According to GFN1-xTB (tight binding), wurtzite GaAs (No. 186) has a G_VRH of 28.91 GPa, an isotropic Young's modulus in the Voigt–Reuss–Hill (VRH) scheme of 73.67 GPa, an elastic stiffness c11 of 96.62 GPa, an elastic stiffness c12 of 36.66 GPa, an elastic stiffness c13 of 26.48 GPa and an elastic stiffness c33 of 117.3 GPa. In experiments on GaAs (F-43m), the Young's modulus is 117 GPa. In experiments on GaAs (phase not stated), the shear modulus is 46.6 GPa (isotropic average).